NiAs-type IrSn, (101̄0) slab, thickness t = 3.5 Å | PBEsol | surface energy per unit area 1.53 J/m²
orthorhombic TiNiSi₂ (space group #31), (100) slab, thickness t = 9.5 Å | PBEsol | surface energy per unit area 1.60 J/m²
L10 FePt, (101) slab, thickness t = 8.7 Å | MEAM (force field) | surface energy per unit area 2.32 J/m²
shcherbinaite (V₂O₅), (010) slab, thickness t = 5.8 Å | LDA | surface energy per unit area 0.88 J/m²
FeB-type HfSi (space group #62), (100) slab, thickness t = 13.8 Å | rVV10 (remark: doubtful: it includes the strain energy of another functional's geometry) | surface energy per unit area 2.58 J/m²
AlBN2 (space group Cm), (010) surface, 6.7 Å film | r2SCAN | surface energy per unit area 2.23 J/m²
trigonal Cu₂InAlO₄ (space group #164), (101̄0) slab, thickness t = 13.3 Å | PBEsol | surface energy per unit area 0.48 J/m²
rhombohedral Y₂CoAgBi₂ (space group #160), (112̄0) slab, thickness t = 9.3 Å | PET-OMat-S (machine-learned potential) | surface energy per unit area 0.84 J/m²
monoclinic AlGaO3 (space group C2/m), (100) surface, 11.8 Å film | PBEsol | surface energy per unit area 0.56 J/m²
2H-GaAs, (112̄0) slab, thickness t = 4.1 Å | r2SCAN | surface energy per unit area 0.53 J/m² [measured: GaAs (zinc-blende, F-43m): surface energy 0.86 J/m² ((110) face)]
cubic Li₂ZnGe (space group #216), (110) slab, thickness t = 8.6 Å | LDA (remark: doubtful: it includes the strain energy of another functional's geometry) | surface energy per unit area 0.96 J/m²
antifluorite Li₂Se (space group #225), (110) slab, thickness t = 12.8 Å | RPBE (remark: doubtful: it includes the strain energy of another functional's geometry) | surface energy per unit area 0.45 J/m²
InAlPAs (space group P3m1), (11-20) surface, 10.3 Å film | PBE | surface energy per unit area 0.45 J/m²
tetragonal ordered Mg₀.₂Hg₀.₈Te (space group #119), (100) slab, thickness t = 9.2 Å | r²SCAN+rVV10 (remark: doubtful: it includes the strain energy of another functional's geometry) | surface energy per unit area 0.29 J/m²
wurtzite InN, (112̄0) slab, thickness t = 3.6 Å | PBE+D3(BJ) (remark: doubtful: it includes the strain energy of another functional's geometry) | surface energy per unit area 1.33 J/m²
trigonal TaMoCN (space group #156), (112̄0) slab, thickness t = 4.4 Å | PBE | surface energy per unit area 2.73 J/m²
orthorhombic W₃Ge₂Si₄ (space group #42), (010) slab, thickness t = 13.9 Å | PBE | surface energy per unit area 1.89 J/m²
GeSiO4 (space group P21/c), (001) surface, 7.0 Å film | PET-OMAD-S (machine-learned potential) | surface energy per unit area 1.77 J/m²
TaWMo (space group Fmm2), (100) surface, 7.9 Å film | PBEsol | surface energy per unit area 3.81 J/m²
tetragonal TaTe₄ (space group #124), (110) slab, thickness t = 9.4 Å | PBE | surface energy per unit area 0.13 J/m²
tetragonal Sc₂InN₃ (space group #139), (110) slab, thickness t = 6.7 Å | LDA (VWN) (remark: doubtful: it includes the strain energy of another functional's geometry) | surface energy per unit area 1.26 J/m²
orthorhombic TiNiGe₂ (space group #31), (100) slab, thickness t = 3.9 Å | optB88-vdW (remark: doubtful: it includes the strain energy of another functional's geometry) | surface energy per unit area 1.15 J/m²
rhombohedral Ca₂P (space group #166), (112̄0) slab, thickness t = 14.6 Å | r2SCAN (remark: doubtful: it includes the strain energy of another functional's geometry) | surface energy per unit area 0.72 J/m²
monoclinic ordered Sb₂Se₀.₅Te₂.₅ (space group #12), (010) slab, thickness t = 6.3 Å | MS2 (remark: doubtful: it includes the strain energy of another functional's geometry) | surface energy per unit area 0.47 J/m²